First-principles data

- trigonal ordered BaAl0.5Ga0.5SnH (P3m1, no. 156), +0.75% strain applied along the [0001] axis: r2SCAN average electron effective mass 0.08 mₑ